First-principles data

r²SCAN+rVV10 gives orthorhombic BaTiO3 (100) on a FeP2 (101) substrate a shortest nearest-neighbor distance across the interface of 1.68 Å. r²SCAN+rVV10 predicts that R-3c LaAlO3(01-12) on Cmce Bi2TeO6(010), fit 2 has a shortest nearest-neighbor distance across the interface of 2.12 Å. r²SCAN+rVV10 gives hexagonal Co (0001) on an InGaO3 (0001) substrate a shortest nearest-neighbor distance across the interface of 1.89 Å and an interfacial dipole shift of -0.809 eV. r²SCAN+rVV10 gives Fm-3m Pt(111) on Fm-3m Li2Se(111) a shortest nearest-neighbor distance across the interface of 2.46 Å and an interfacial dipole shift of 3.07 eV. r²SCAN+rVV10 gives Al (100) on a MgTe (10-10) substrate, lattice match 3 a shortest nearest-neighbor distance across the interface of 2.76 Å and an interfacial dipole shift of -0.436 eV. r²SCAN+rVV10 predicts that NiSi2 (111) on a cubic C (100) substrate, lattice match 4 has a shortest nearest-neighbor distance across the interface of 1.85 Å. r²SCAN+rVV10 gives P63/mmc Ru(10-11) on P63mc AlN(11-20) a shortest nearest-neighbor distance across the interface of 2.08 Å and an interfacial dipole shift of 0.874 eV. r²SCAN+rVV10 predicts that Pt (110) on an YCrO3 (001) substrate has a shortest nearest-neighbor distance across the interface of 1.99 Å and an interfacial dipole shift of 0.762 eV. r²SCAN+rVV10 predicts that In (110) on a CaH2 (100) substrate has a shortest nearest-neighbor distance across the interface of 1.99 Å and an interfacial dipole shift of 0.384 eV. r²SCAN+rVV10 gives Hf (10-10) on a MgSiN2 (100) substrate a shortest nearest-neighbor distance across the interface of 2.02 Å and an interfacial dipole shift of 0.405 eV. r²SCAN+rVV10 gives TaB2 (10-11) on an InF3 (10-14) substrate, lattice match 2 a shortest nearest-neighbor distance across the interface of 2.05 Å and an interfacial dipole shift of -1.60 eV. r²SCAN+rVV10 predicts that Ru (0001) on a Li2Te (111) substrate has a shortest nearest-neighbor distance across the interface of 2.68 Å and an interfacial dipole shift of 2.91 eV. r²SCAN+rVV10 gives R-3m Sb(01-15) on Fm-3m SrS(100) a shortest nearest-neighbor distance across the interface of 3.37 Å and an interfacial dipole shift of 0.313 eV. r²SCAN+rVV10 gives Au (111) on a CdBr2 (0001) [4H polytype] substrate a shortest nearest-neighbor distance across the interface of 3.21 Å and an interfacial dipole shift of 0.587 eV. r²SCAN+rVV10 gives ScSe (100) on a Cs2S (100) substrate a shortest nearest-neighbor distance across the interface of 3.82 Å and an interfacial dipole shift of 1.05 eV. r²SCAN+rVV10 predicts that tetragonal ZrO2 (001) on an AlP (100) substrate has a shortest nearest-neighbor distance across the interface of 1.77 Å and an interfacial dipole shift of -1.62 eV. r²SCAN+rVV10 predicts that NiGe (101) on a LaOF (101) substrate has a shortest nearest-neighbor distance across the interface of 1.94 Å and an interfacial dipole shift of 1.34 eV. r²SCAN+rVV10 predicts that Cu3Sn (021) on a GdInO3 (11-20) substrate has a shortest nearest-neighbor distance across the interface of 2.01 Å and an interfacial dipole shift of 0.972 eV. r²SCAN+rVV10 gives LaZn (110) on a BAs (110) substrate a shortest nearest-neighbor distance across the interface of 2.24 Å and an interfacial dipole shift of -1.92 eV. r²SCAN+rVV10 predicts that TiN (100) on a La2SiO5 (010) substrate has a shortest nearest-neighbor distance across the interface of 2.00 Å and an interfacial dipole shift of 0.911 eV. r²SCAN+rVV10 gives YGe3 (010) on a LiF (100) substrate a shortest nearest-neighbor distance across the interface of 2.52 Å and an interfacial dipole shift of 2.05 eV. r²SCAN+rVV10 predicts that TiSb2 (110) on a SrSiO3 (10-1) substrate has a shortest nearest-neighbor distance across the interface of 1.89 Å and an interfacial dipole shift of 1.35 eV. r²SCAN+rVV10 gives BeO (0001)A on a hexagonal MoS2 (0001) substrate a shortest nearest-neighbor distance across the interface of 2.97 Å and an interfacial dipole shift of 0.0731 eV. r²SCAN+rVV10 predicts that Nb5Si3 (100) on a LiCl (100) substrate has a shortest nearest-neighbor distance across the interface of 2.52 Å and an interfacial dipole shift of 0.902 eV.